## As$_{5}$SY$_{6}$ (space group C2/m), Va$_{Y}^{×}$ defect (site 2 of 2), 36 atoms/cell
HISS results
electronic density of states near the Fermi level (within about 0.4 eV): 0.059 states/eV per atom

## AlB2-type scandium diboride, F$_{B}$ defect, 1 out of 16
DFT-PBEsol results
electronic density of states near the Fermi level (within about 0.4 eV): 0.290 states/eV per atom

## Au$_{4}$Hf (space group Fmmm)
hybrid DFT (HSE06) results
electronic density of states near the Fermi level (within about 0.4 eV): 0.311 states/eV per atom

## Fe$_{6}$Ga$_{6}$Mn (space group Immm), Mn$_{Ga}^{×}$ defect (6-fold site), 26 atoms/cell
DFT-PBEsol results
electronic density of states near the Fermi level (within about 0.4 eV): 0.611 states/eV per atom
spin polarization near E$_{F}$: -11.82 %
total spin magnetic moment of the cell: 32.01 μB
maximum atom-resolved spin moment: 3.520 μB

## Hf$_{3}$In$_{2}$Mg$_{2}$Zr (space group Fmmm)
hybrid DFT (HSE06) results
electronic density of states near the Fermi level (within about 0.4 eV): 0.652 states/eV per atom
mixing enthalpy with respect to P4/mmm MgZr$_{2}$In and P4/mmm MgHf$_{2}$In: -3.081 meV per atom

## Ba$_{4}$Ge$_{2}$O (space group P2$_{1}$/m)
DFT-PBEsol results
electronic density of states near the Fermi level (within about 0.4 eV): 0.393 states/eV per atom

## TiTe$_{3}$ (titanium tritelluride) (space group P$\bar{1}$)
HSE06+D3(BJ) results
electronic density of states near the Fermi level (within about 0.4 eV): 0.282 states/eV per atom

## IrRh$_{2}$W (space group Amm2), Mo$_{W}$ defect (site 2 of 2), 1 out of 8
DFT-PBEsol results
electronic density of states near the Fermi level (within about 0.4 eV): 0.673 states/eV per atom

## CuMn$_{2}$Ti$_{6}$V$_{6}$ (space group Fmmm)
DFT (r2SCAN) results
electronic density of states near the Fermi level (within about 0.4 eV): 1.157 states/eV per atom
mixing enthalpy with respect to I4/mmm Ti$_{2}$V$_{2}$Mn and I4/mmm Ti$_{2}$V$_{2}$Cu: 5.644 meV per atom

## AlSn$_{2}$Y (space group P4/mmm), H$_{i}^{×}$ defect, 32 atoms/cell
hybrid DFT (HSE06) results
electronic density of states near the Fermi level (within about 0.4 eV): 0.376 states/eV per atom

## Au$_{4}$In$_{3}$Sb$_{4}$Sn (space group Cm), Sn$_{Sb}^{×}$ defect (site 2 of 4), 36 atoms/cell
r²SCAN+SOC results
electronic density of states near the Fermi level (within about 0.4 eV): 0.364 states/eV per atom

## Fe3Ni (space group I4/mmm), Au substituting for Fe (site 1 of 2), 1 in 27
DFT-PBEsol results
electronic density of states near the Fermi level (within about 0.4 eV): 1.243 states/eV per atom
spin polarization near E$_{F}$: -16.07 %
maximum atom-resolved spin moment: 2.514 μB

## A15 Nb3Si (space group Pm-3n), Re substituting for Nb, 1 in 24
SCAN+rVV10 results
electronic density of states near the Fermi level (within about 0.4 eV): 0.930 states/eV per atom

## AuCu I
DFT (r2SCAN) results
electronic density of states near the Fermi level (within about 0.4 eV): 0.287 states/eV per atom

## InMg$_{4}$PdPt$_{2}$ (space group C2/m)
AM05 results
electronic density of states near the Fermi level (within about 0.4 eV): 0.291 states/eV per atom

## CoFeGa$_{2}$Hf$_{2}$Ir$_{2}$ (space group P$\bar{4}$m2)
WC results
electronic density of states near the Fermi level (within about 0.4 eV): 0.415 states/eV per atom
spin polarization near E$_{F}$: -1.24 %
maximum atom-resolved spin moment: 0.920 μB

## Sn$_{3}$Ti$_{5}$ (space group P6$_{3}$/mcm), As$_{Sn}$ defect, 1 out of 12
DFT (LDA) results
electronic density of states near the Fermi level (within about 0.4 eV): 0.941 states/eV per atom

## Mo$_{3}$TaW (space group I4mm), vanadium-for-tantalum substitution, 20% V substitution
hybrid DFT (HSE06) results
electronic density of states near the Fermi level (within about 0.4 eV): 0.325 states/eV per atom

## Ca$_{2}$Ir$_{3}$RhSn$_{4}$ (space group C222)
DFT (LDA) results
electronic density of states near the Fermi level (within about 0.4 eV): 0.509 states/eV per atom

## Ca$_{4}$Mg$_{3}$ (space group R$\bar{3}$), Ca$_{Mg}^{×}$ defect, 28 atoms/cell
MS2 results
electronic density of states near the Fermi level (within about 0.4 eV): 0.859 states/eV per atom

## Mg$_{6}$TiY (space group P4/mmm)
WC results
electronic density of states near the Fermi level (within about 0.4 eV): 0.821 states/eV per atom
spin polarization near E$_{F}$: 2.54 %
maximum atom-resolved spin moment: 1.231 μB

## As$_{8}$Hf$_{2}$Ni$_{3}$Zr$_{2}$ (space group P$\bar{4}$m2)
hybrid DFT (HSE06) results
electronic density of states near the Fermi level (within about 0.4 eV): 0.250 states/eV per atom

## NaPb4B3N6 (space group Im-3m)
DFT (r2SCAN) results
electronic density of states near the Fermi level (within about 0.4 eV): 0.088 states/eV per atom
polycrystalline shear modulus in the Voigt-Reuss-Hill approximation: 36.26 GPa
isotropic Young's modulus in the Voigt–Reuss–Hill (VRH) scheme: 94.82 GPa
second-order elastic constant C$_{11}$: 130.9 GPa
second-order elastic constant C$_{12}$: 57.69 GPa
second-order elastic constant C$_{44}$: 36.03 GPa

## Au3Ag (space group Pmm2)
DFT (LDA) results
electronic density of states near the Fermi level (within about 0.4 eV): 0.281 states/eV per atom